Computed values

r2SCAN meta-GGA gives Hf5VNb2Co4 [I4/mmm] (remark: doubtful: the cell and its end members may not have kept one structure) a ΔE_mix vs. P4/mmm V3NbCo2 and P4/mmm Hf3NbCo2 of -49.92 meV/atom.

r2SCAN meta-GGA gives Co4 Hf1 Nb2 V5 [No. 139] (remark: doubtful: the reference from which the result counts may be unsound) a ΔE_mix vs. P4/mmm V3NbCo2 and P4/mmm Hf3NbCo2 of -34.10 meV/atom.